Calculated properties

Within r2SCAN + a Boltzmann size-effect model, LaPd2Si2 [I4/mmm, tetragonal] ((111) single crystal, in-plane transport perpendicular to [1-10], fully diffuse surface scattering (p = 0)) (remark: not checked against measurements; its bulk resistivity comes from a calculation that missed its lab check) is found to have a 295 K resistivity of a square nanowire, 5 nm × 5 nm cross-section of 26.1 micro-ohm cm, a 295 K resistivity of a square nanowire, 10 nm × 10 nm cross-section of 18.7 micro-ohm cm and a 295 K resistivity of a square nanowire, 20 nm × 20 nm cross-section of 15.1 micro-ohm cm.

Within r2SCAN + a Boltzmann size-effect model, Pt2Si [I4/mmm, tetragonal] ((101) single crystal, in-plane transport perpendicular to [010], fully diffuse surface scattering (p = 0)) (remark: not checked against measurements; its bulk resistivity comes from a calculation that missed its lab check) is found to have a 295 K resistivity of a square nanowire, 5 nm × 5 nm cross-section of 20.1 micro-ohm cm, a 295 K resistivity of a square nanowire, 10 nm × 10 nm cross-section of 12.6 micro-ohm cm and a 295 K resistivity of a square nanowire, 20 nm × 20 nm cross-section of 8.49 micro-ohm cm.

Within r2SCAN + a Boltzmann size-effect model, RuSb [Pnma, orthorhombic] (monocrystalline with (110) top facet, current flow along [001], zero surface specularity) (remark: not checked against measurements; its bulk resistivity comes from a calculation that missed its lab check) is found to have a 295 K resistivity of a square nanowire, 5 nm × 5 nm cross-section of 102 micro-ohm cm, a 295 K resistivity of a square nanowire, 10 nm × 10 nm cross-section of 86.2 micro-ohm cm and a 295 K resistivity of a square nanowire, 20 nm × 20 nm cross-section of 78.7 micro-ohm cm.

Al2CuMg [Cmcm, orthorhombic] (no grain boundaries, completely diffuse surface scattering, orientation average) was studied in PBEsol + a Boltzmann size-effect model (remark: not checked against measurements; its bulk resistivity comes from a calculation that missed its lab check), where its 295 K resistivity of a square nanowire, 5 nm × 5 nm cross-section equals 31.2 micro-ohm cm, its 295 K resistivity of a square nanowire, 10 nm × 10 nm cross-section equals 18.7 micro-ohm cm, its 295 K resistivity of a square nanowire, 20 nm × 20 nm cross-section equals 12.2 micro-ohm cm and its 295 K resistivity of a square nanowire, 50 nm × 50 nm cross-section equals 8.35 micro-ohm cm.

Within r2SCAN + a Boltzmann size-effect model, V [Im-3m] (averaged over orientations, single crystal with fully diffuse surfaces) (remark: not checked against measurements; the mean free path is too short for Boltzmann transport to be reliable) is found to have a 295 K resistivity of a square nanowire, 5 nm × 5 nm cross-section of 36.0 micro-ohm cm, a 295 K resistivity of a square nanowire, 10 nm × 10 nm cross-section of 32.6 micro-ohm cm, a 295 K resistivity of a square nanowire, 20 nm × 20 nm cross-section of 31.0 micro-ohm cm and a 295 K resistivity of a square nanowire, 50 nm × 50 nm cross-section of 30.1 micro-ohm cm.

Within r2SCAN + a Boltzmann size-effect model, NiSi [Pmmn, orthorhombic] (upper face (100), I along [010], single grain, diffuse surfaces (p = 0), lattice parameters with a less than b) (remark: not checked against measurements; its bulk resistivity comes from a calculation that missed its lab check) is found to have a 295 K resistivity of a square nanowire, 5 nm × 5 nm cross-section of 41.6 micro-ohm cm, a 295 K resistivity of a square nanowire, 10 nm × 10 nm cross-section of 25.9 micro-ohm cm and a 295 K resistivity of a square nanowire, 20 nm × 20 nm cross-section of 18.0 micro-ohm cm.

Within r2SCAN + a Boltzmann size-effect model, CuAuSn [I4/mmm] ((100) top surface, current along [010], single crystal with fully diffuse surfaces) (remark: not checked against measurements; its bulk resistivity comes from a calculation that missed its lab check) is found to have a 295 K resistivity of a square nanowire, 5 nm × 5 nm cross-section of 28.4 micro-ohm cm, a 295 K resistivity of a square nanowire, 10 nm × 10 nm cross-section of 18.5 micro-ohm cm and a 295 K resistivity of a square nanowire, 20 nm × 20 nm cross-section of 13.5 micro-ohm cm.

Within r2SCAN + a Boltzmann size-effect model, Ag2CdMg [Fm-3m, cubic] (monocrystalline with (110) top facet, current flow along [1-10], zero surface specularity) (remark: not checked against measurements; its bulk resistivity comes from a calculation that missed its lab check) is found to have a 295 K resistivity of a square nanowire, 5 nm × 5 nm cross-section of 25.1 micro-ohm cm, a 295 K resistivity of a square nanowire, 10 nm × 10 nm cross-section of 14.6 micro-ohm cm and a 295 K resistivity of a square nanowire, 20 nm × 20 nm cross-section of 9.27 micro-ohm cm.

Within r2SCAN + a Boltzmann size-effect model, CRu3Sc [Pm-3m, cubic] ((110) single crystal, in-plane transport perpendicular to [001], fully diffuse surface scattering (p = 0)) (remark: not checked against measurements; its bulk resistivity comes from a calculation that missed its lab check) is found to have a 295 K resistivity of a square nanowire, 5 nm × 5 nm cross-section of 39.1 micro-ohm cm, a 295 K resistivity of a square nanowire, 10 nm × 10 nm cross-section of 26.0 micro-ohm cm and a 295 K resistivity of a square nanowire, 20 nm × 20 nm cross-section of 19.3 micro-ohm cm.

Within r2SCAN + a Boltzmann size-effect model, C40 Si2Ta ((11-20) single crystal, in-plane transport perpendicular to [0001], fully diffuse surface scattering (p = 0)) (remark: not checked against measurements; its bulk resistivity comes from a calculation that missed its lab check) is found to have a 295 K resistivity of a square nanowire, 5 nm × 5 nm cross-section of 75.4 micro-ohm cm, a 295 K resistivity of a square nanowire, 10 nm × 10 nm cross-section of 55.6 micro-ohm cm and a 295 K resistivity of a square nanowire, 20 nm × 20 nm cross-section of 46.0 micro-ohm cm.

Within r2SCAN + a Boltzmann size-effect model, AgPt5Si [P4/mmm, tetragonal] ((110) single crystal, in-plane transport perpendicular to [1-10], fully diffuse surface scattering (p = 0)) (remark: not checked against measurements; its bulk resistivity comes from a calculation that missed its lab check) is found to have a 295 K resistivity of a square nanowire, 5 nm × 5 nm cross-section of 31.1 micro-ohm cm, a 295 K resistivity of a square nanowire, 10 nm × 10 nm cross-section of 23.2 micro-ohm cm and a 295 K resistivity of a square nanowire, 20 nm × 20 nm cross-section of 19.1 micro-ohm cm.

Ti2PbC [P63/mmc] ((10-11) top surface, current along [-12-10], single crystal with fully diffuse surfaces) was studied in r2SCAN + a Boltzmann size-effect model (remark: not checked against measurements; its bulk resistivity comes from a calculation that missed its lab check), where its 295 K resistivity of a square nanowire, 5 nm × 5 nm cross-section equals 29.6 micro-ohm cm, its 295 K resistivity of a square nanowire, 10 nm × 10 nm cross-section equals 21.9 micro-ohm cm and its 295 K resistivity of a square nanowire, 20 nm × 20 nm cross-section equals 18.1 micro-ohm cm.

L12 Rh3Sc (monocrystalline with (001) top facet, current flow along [100], zero surface specularity) was studied in r2SCAN + a Boltzmann size-effect model (remark: not checked against measurements; its bulk resistivity comes from a calculation that missed its lab check), where its 295 K resistivity of a square nanowire, 5 nm × 5 nm cross-section equals 31.2 micro-ohm cm, its 295 K resistivity of a square nanowire, 10 nm × 10 nm cross-section equals 22.6 micro-ohm cm and its 295 K resistivity of a square nanowire, 20 nm × 20 nm cross-section equals 18.2 micro-ohm cm.

Within r2SCAN + a Boltzmann size-effect model, half-Heusler MgPtSb [F-43m, cubic] ((110) single crystal, in-plane transport perpendicular to [1-10], fully diffuse surface scattering (p = 0)) (remark: not checked against measurements; its bulk resistivity comes from a calculation that missed its lab check) is found to have a 295 K resistivity of a square nanowire, 5 nm × 5 nm cross-section of 32.6 micro-ohm cm, a 295 K resistivity of a square nanowire, 10 nm × 10 nm cross-section of 22.3 micro-ohm cm and a 295 K resistivity of a square nanowire, 20 nm × 20 nm cross-section of 16.8 micro-ohm cm.

Within r2SCAN + a Boltzmann size-effect model, L12 Mg3In [Pm-3m] ((111) top surface, current along [10-1], single crystal with fully diffuse surfaces) (remark: not checked against measurements; its bulk resistivity comes from a calculation that missed its lab check) is found to have a 295 K resistivity of a square nanowire, 5 nm × 5 nm cross-section of 22.7 micro-ohm cm, a 295 K resistivity of a square nanowire, 10 nm × 10 nm cross-section of 14.7 micro-ohm cm and a 295 K resistivity of a square nanowire, 20 nm × 20 nm cross-section of 10.5 micro-ohm cm.

Within r2SCAN + a Boltzmann size-effect model, ScCu2 [I4/mmm] ((110) top surface, current along [1-10], single crystal with fully diffuse surfaces) (remark: not checked against measurements; its bulk resistivity comes from a calculation that missed its lab check) is found to have a 295 K resistivity of a square nanowire, 5 nm × 5 nm cross-section of 40.7 micro-ohm cm, a 295 K resistivity of a square nanowire, 10 nm × 10 nm cross-section of 26.0 micro-ohm cm and a 295 K resistivity of a square nanowire, 20 nm × 20 nm cross-section of 18.6 micro-ohm cm.